[PBEsol+DMFT] Cl1 Ni1 O3 Sr2, (100) film, thickness ≈ 8 Å, Mn substituted for the outermost Ni: largest paramagnetic-state d-shell local moment at long times = 3.006 μ_B, largest equal-time local magnetic moment of any d shell = 3.194 μ_B
[PBEsol+DMFT] Ga1 Ge1 Mn1 in P4/nmm, Li_Ga defect, 1/8 substitution: largest paramagnetic-state d-shell local moment at long times = 2.600 μ_B, largest equal-time local magnetic moment of any d shell = 3.025 μ_B
[PBEsol+DMFT] thortveitite-type Sc2Si2O7, Cu_Si defect, doped with 25% copper: largest paramagnetic-state d-shell local moment at long times = 0.384 μ_B, largest equal-time local magnetic moment of any d shell = 0.994 μ_B
[PBEsol+DMFT] Ni3In in P63/mmc, Ag substituting for Ni, 8.33% Ag: largest paramagnetic-state d-shell local moment at long times = 0.187 μ_B, largest equal-time local magnetic moment of any d shell = 1.008 μ_B
[PBEsol+DMFT] As1 Ni1 Pt5 in Pmmm, Ga_As defect, 1/4 substitution: largest paramagnetic-state d-shell local moment at long times = 0.521 μ_B, largest equal-time local magnetic moment of any d shell = 1.065 μ_B
[PBEsol+DMFT] Ti3Ta3C4Si2 in P-3m1: largest paramagnetic-state d-shell local moment at long times = 0.053 μ_B, largest equal-time local magnetic moment of any d shell = 1.562 μ_B
[PBEsol+DMFT] Ca1 Fe1 O5 Ta1 in C2/c: largest paramagnetic-state d-shell local moment at long times = 4.634 μ_B, largest equal-time local magnetic moment of any d shell = 4.668 μ_B
[PBEsol+DMFT] Te1 Zn1, Ti_Zn defect, 1/16 substitution: largest paramagnetic-state d-shell local moment at long times = 1.956 μ_B, largest equal-time local magnetic moment of any d shell = 2.160 μ_B
[PBEsol+DMFT] Te2 V3 in I4/mmm, S_Te defect, 1/10 substitution: largest paramagnetic-state d-shell local moment at long times = 0.273 μ_B, largest equal-time local magnetic moment of any d shell = 1.939 μ_B
[PBEsol+DMFT] Co5 Fe6 Pt1 in P-3m1, Al_Fe defect (next to 8 Co and 6 Fe), 1/18 substitution: largest paramagnetic-state d-shell local moment at long times = 2.596 μ_B, largest equal-time local magnetic moment of any d shell = 2.805 μ_B
[PBEsol+DMFT] Al1 Fe1 Ru2 in R-3m, Hf_Fe defect, 1/8 substitution: largest paramagnetic-state d-shell local moment at long times = 2.527 μ_B, largest equal-time local magnetic moment of any d shell = 2.773 μ_B
[PBEsol+DMFT] Nb1 Te8 V2 W1 in Pmm2: largest paramagnetic-state d-shell local moment at long times = 0.920 μ_B, largest equal-time local magnetic moment of any d shell = 2.071 μ_B, quasiparticle mass renormalisation = 1.744